Calculations on Cu2InGaSe4 in I-42m with r²SCAN yield a highest phonon frequency at q = 0 for the cell used in the calculation of 250.7 cm⁻¹.

With r²SCAN, we obtain for F3GaK in P-1 a highest phonon frequency at q = 0 for the cell used in the calculation of 592.4 cm⁻¹.

With BEEF-vdW, we obtain for C2N2NiSSe in Cm a highest phonon frequency at q = 0 for the cell used in the calculation of 2156 cm⁻¹ and a largest local magnetic moment (spin contribution) of 1.315 μB.

Calculations on CFO3Rb2Tl in P21/m with HSE yield a highest phonon frequency at q = 0 for the cell used in the calculation of 1499 cm⁻¹.

With HSE06+D3, we obtain for Cl4S3SeY4 in Fmm2 a highest phonon frequency at q = 0 for the cell used in the calculation of 325.9 cm⁻¹ and a mixing enthalpy with respect to Pmmn YSCl and Pmmn YSeCl of 3.748 meV/atom.

Calculations on Cs2H2SeS in Pm with r²SCAN yield a highest phonon frequency at q = 0 for the cell used in the calculation of 2659 cm⁻¹ and a mixing enthalpy with respect to P21/m CsHS and P21/m CsHSe of 2.938 meV/atom.

With HSE, we obtain for CaMgSe2 in Cmcm a highest phonon frequency at q = 0 for the cell used in the calculation of 313.7 cm⁻¹.

Calculations on AlGa3Te6 in P1 with SevenNet-0 (machine-learned potential) yield a highest phonon frequency at q = 0 for the cell used in the calculation of 296.6 cm⁻¹ and a mixing enthalpy with respect to Imm2 Al2Te3 and Imm2 Ga2Te3 of -2.925 meV/atom.

With MACE-MPA-0 (machine-learned potential), we obtain for Ca4Pt in Pm-3m a highest phonon frequency at q = 0 for the cell used in the calculation of 230.6 cm⁻¹.

With r²SCAN, we obtain for Au2CdS4Si in I-42m a highest phonon frequency at q = 0 for the cell used in the calculation of 481.3 cm⁻¹.

With r²SCAN, we obtain for CuGaO8W2 in C2/c a highest phonon frequency at q = 0 for the cell used in the calculation of 881.9 cm⁻¹.

Calculations on AuCrS2 in R-3m (+2% biaxial strain parallel to (10-10)) with HSE yield a highest phonon frequency at q = 0 for the cell used in the calculation of 422.4 cm⁻¹, a largest local magnetic moment (spin contribution) of 2.985 μB, an elastic strain energy of 10.70 meV/atom and an average in-plane stress (σxx + σyy)/2 (tensile > 0) of 4.305 GPa.

Calculations on CuTe2Y in Cm with r²SCAN yield a highest phonon frequency at q = 0 for the cell used in the calculation of 183.9 cm⁻¹.

With PET-OMat-S (machine-learned potential), we obtain for AgAuTa3 in I4mm a highest phonon frequency at q = 0 for the cell used in the calculation of 176.8 cm⁻¹ and a mixing enthalpy with respect to I4/mmm Ta3Au2 and I4/mmm Ta3Ag2 of -1.738 meV/atom.

With SOGGA, we obtain for CdCl2Mn in C2/m a highest phonon frequency at q = 0 for the cell used in the calculation of 267.9 cm⁻¹ and a largest local magnetic moment (spin contribution) of 4.276 μB.

Calculations on O3S3W2 in C2/m with HSEsol yield a highest phonon frequency at q = 0 for the cell used in the calculation of 866.8 cm⁻¹.

With r²SCAN, we obtain for Br6PbRbSb in P312 a highest phonon frequency at q = 0 for the cell used in the calculation of 156.8 cm⁻¹.

Calculations on CdCl4K2 in C2/m with HSE yield a highest phonon frequency at q = 0 for the cell used in the calculation of 239.0 cm⁻¹.

With r²SCAN, we obtain for AlBr5ClRb in P1 a highest phonon frequency at q = 0 for the cell used in the calculation of 480.3 cm⁻¹ and a mixing enthalpy with respect to P1 RbAlBr6 and P1 RbAlCl6 of -22.86 meV/atom.

Calculations on BaSbSc in P4/nmm with PET-OMat-S (machine-learned potential) yield a highest phonon frequency at q = 0 for the cell used in the calculation of 203.9 cm⁻¹.

With PET-MAD-S 1.6 (machine-learned potential), we obtain for half-Heusler RuSbZr a highest phonon frequency at q = 0 for the cell used in the calculation of 182.5 cm⁻¹.

Calculations on Fe2MgO3 in C2/m with PET-OMat-S (machine-learned potential) (remark: not the ground state; doubtful) yield a highest phonon frequency at q = 0 for the cell used in the calculation of 512.5 cm⁻¹.

In the lab, unstrained MnO (Fm-3m) shows an ordered moment of 5 μB (for Mn, neutron diffraction). With r²SCAN, we obtain for MnO in R3m (on the lattice of CoO) a highest phonon frequency at q = 0 for the cell used in the calculation of 582.0 cm⁻¹ and a largest local magnetic moment (spin contribution) of 3.870 μB.

Calculations on BSb in F-43m with GGA-PBEsol yield a highest phonon frequency at q = 0 for the cell used in the calculation of 629.4 cm⁻¹.

With r2SCAN+D3(BJ), we obtain for LuScS2BrCl in Pmm2 a highest phonon frequency at q = 0 for the cell used in the calculation of 357.8 cm⁻¹ and a mixing enthalpy with respect to Pmm2 LuScS2Br2 and Pmm2 LuScS2Cl2 of 4.478 meV/atom.

Calculations on Co8NiRh in P4/m with HSE (remark: doubtful: the run may have ended in a false, metastable or unconverged electronic or spin state) yield a highest phonon frequency at q = 0 for the cell used in the calculation of 293.5 cm⁻¹.

Calculations on Mg2TeS in Cm with PET-MAD-S 1.6 (machine-learned potential) yield a highest phonon frequency at q = 0 for the cell used in the calculation of 333.5 cm⁻¹ and a mixing enthalpy with respect to P63mc MgTe and P63mc MgS of 52.39 meV/atom.

Calculations on Ni3PtAl8 in Pm-3m with GGA-PBEsol (remark: doubtful) yield a highest phonon frequency at q = 0 for the cell used in the calculation of 371.8 cm⁻¹.

Calculations on BrI2Li3 in I4/mmm with GGA-PBEsol yield a highest phonon frequency at q = 0 for the cell used in the calculation of 279.3 cm⁻¹.

With SevenNet-0 (machine-learned potential), we obtain for MgMnGe in P4/nmm a highest phonon frequency at q = 0 for the cell used in the calculation of 219.0 cm⁻¹.

Calculations on CsLiZnS2 in I-4m2 with GGA-PBEsol yield a highest phonon frequency at q = 0 for the cell used in the calculation of 434.5 cm⁻¹.

With PET-OMAD-S+D3(BJ) (machine-learned potential), we obtain for MoS4W in P-6m2 a highest phonon frequency at q = 0 for the cell used in the calculation of 467.7 cm⁻¹.